Calculated properties

[DFT-r2SCAN] Hf3Zr3C4N2 (P-3m1), B substituting for N, 1 in 6: substitution energy E_sub = 2.95 eV
[DFT-PBEsol] YRuRhSn (F-43m, #216), (110) surface plane, film 6.9 angstroms in thickness: density of electronic states g(E) within roughly 0.2 eV on either side of the Fermi level = 0.576 states/eV per atom
[MACE-MPA-0 (machine-learned potential)] MgAl2Se4 (I-42m, #121), P-for-Se substitution (P_{Se}), 1/20 substitution: substitution energy E_sub = 1.72 eV
[r2SCAN+D3(BJ)-ATM] RbMgCl3 (P63/mmc, #194), neutral Mg vacancy (V_{Mg}), calculated in a cell of 40 atoms (remark: doubtful: the moment doesn't fit the electron count, so bands are partly filled on this k-mesh): total spin moment per cell = 1.881 μ_B, largest local magnetic moment (spin contribution) = 0.271 μ_B
[vdW-DF-cx] Nb3AlC2N2 (P3m1, #156), neutral N-on-C antisite (N_{C}) (site 1 of 2), calculated in a cell of 32 atoms: density of electronic states g(E) within roughly 0.4 eV on either side of the Fermi level = 0.436 states/eV per atom
[DFT-r2SCAN] BaVNiAs2 (I-4m2, #119): magnetization M = 0.23 μB per atom
[DFT-PBEsol] LaZn5Ga2 (Immm), (010) surface, 14.1 Å film: WF = 4.16 eV
[DFT-HSE06] alpha-rhombohedral B, substitutional Ge impurity (Ge_{B}) (6-fold site), 1/48 substitution: substitution energy E_sub = 4.88 eV
[DFT-HSE06] MnCo4 (I4/m, #87): magnetization M = 2.27 μB per atom
[MACE-MPA-0 (machine-learned potential)] Ba2IrO4 (I4/mmm, #139), Lu-for-Ba substitution (Lu_{Ba}), 1/10 substitution: substitution energy E_sub = -1.29 eV
[r2SCAN+D3(BJ)-ATM] Na3POS3 (Cmc21, #36), neutral interstitial H atom (H_{i}), 32-atom supercell, elemental reference states (remark: doubtful: it includes the strain energy of another functional's geometry): formation enthalpy = 1.74 eV
[DFT-PBEsol] Ba5In2Sn (Fmmm): density of electronic states g(E) within roughly 0.4 eV on either side of the Fermi level = 1.078 states/eV per atom
[mBEEF] RbAuC2 (P4/mmm, #123), (110) surface plane, film 15.8 angstroms in thickness: EA = 2.71 eV
[DFT-PBEsol] FePtNi (C2, #5): density of electronic states g(E) within roughly 0.2 eV on either side of the Fermi level = 0.797 states/eV per atom, near-EF spin polarization = -44.66 %, Hill-averaged shear modulus GH = 88.78 GPa, Hill Young's modulus EH = 236.1 GPa, largest local magnetic moment (spin contribution) = 2.902 μ_B, Poisson's ratio (Voigt–Reuss–Hill average) = 0.330
[DFT-PBEsol] AuZnGe (F-43m, #216), (110) surface plane, film 10.7 angstroms in thickness: calculated band gap = 0.00 eV
[DFT-PBEsol] CrNiGe (Cmcm), neutral O interstitial, 24-atom cell: density of electronic states g(E) within roughly 0.4 eV on either side of the Fermi level = 0.663 states/eV per atom, total spin moment per cell = 0.001 μ_B, largest local magnetic moment (spin contribution) = 2.336 μ_B
[WC] Mn2Fe3Co2, film, in (110) orientation,, approximately 11 Å thick, indexed in the ordered unit cell, with Ni on the outermost Co sites: WF = 4.46 eV
[DFT-HSE06] Au3Cu7 (C2/m, #12), (100) surface plane, film 19.9 angstroms in thickness: calculated band gap = 0.00 eV
[DFT-PBEsol] Pd2Si (P31m, #157), Co-for-Si substitution (Co_{Si}) (site 2 of 2), 1/9 substitution: lattice parameter a = 6.544 angstrom, unit-cell parameter c = 3.367 angstrom, average nearest-neighbor distance at the 9-coordinate dopant site = 2.596 angstrom, volumetric strain based on volume per atom = 0.025 %
[DFT-PBEsol] Sr2MgCu3As4 (P-4m2), neutral Cu vacancy (5-fold site), 40-atom cell: density of electronic states g(E) within roughly 0.4 eV on either side of the Fermi level = 0.215 states/eV per atom
[PET-OMAD-S (machine-learned potential)] Sr4Ta2PN5 (C2/c), far pair: E(pair) − E(isolated defects) = -0.419 eV
[r2SCAN+SOC] Ca2PdAl3 (P63/mmc, #194), (10-10) surface plane, film 9.7 angstroms in thickness: density of electronic states g(E) within roughly 0.2 eV on either side of the Fermi level = 0.468 states/eV per atom
[DFT-HSE06] Ti5Cu3 (Im-3m): cell volume per atom = 14.9 Å³ per atom
[PET-OMat-S (machine-learned potential)] moissanite-6H (SiC), Te-for-Si substitution (Te_{Si}) (site 1 of 3), 1/24 substitution: substitution energy E_sub = 5.77 eV
[DFT-HSE06] Cs2Pt3S4 (Fmmm, #69), Sb-for-S substitution (Sb_{S}), 1/16 substitution: calculated widest band gap in the vicinity of the Fermi level = 1.575 eV, calculated E_LUMO − E_HOMO = 0.745 eV, total spin moment per cell = 1 μ_B, largest local magnetic moment (spin contribution) = 0.173 μ_B
[DFT-PBEsol] MgYPt2 (Fm-3m), neutral Pt vacancy, 32-atom cell, from the pure elements (remark: doubtful): formation enthalpy = 1.38 eV
[DFT-r2SCAN] MoN (P31c, #159), Pt-for-Mo substitution (Pt_{Mo}) (site 1 of 2), 1/24 substitution (remark: doubtful: a reported test of magnetic order or of stability may not show what is said of it): average nearest-neighbor distance at the 6-coordinate dopant site = 2.311 angstrom
[DFT-PBEsol] Fe3Pt4Ni (Pmma, #51), Mn-for-Fe substitution (Mn_{Fe}) (site 2 of 3), 1/12 substitution: density of electronic states g(E) within roughly 0.4 eV on either side of the Fermi level = 0.883 states/eV per atom, near-EF spin polarization = -26.22 %, total spin moment per cell = 43.93 μ_B, largest local magnetic moment (spin contribution) = 3.513 μ_B
[MACE-MPA-0 (machine-learned potential)] TiTaNi2Si4 (Pmm2, #25): bulk modulus B = 165 GPa
[AM05] Ge2Si2C (Cm): density of electronic states g(E) within roughly 0.4 eV on either side of the Fermi level = 0.062 states/eV per atom
[DFT-r2SCAN] TiNb2Ga4 (I4/mmm, #139), (101) surface plane, film 12.6 angstroms in thickness: surface formation energy = 1.64 J m-2
[BEEF-vdW] CuAu-type CuInS2, Ni-for-In substitution (Ni_{In}), 1/8 substitution (remark: doubtful: the moment doesn't fit the electron count, so bands are partly filled on this k-mesh): total spin moment per cell = 1.901 μ_B, largest local magnetic moment (spin contribution) = 1.042 μ_B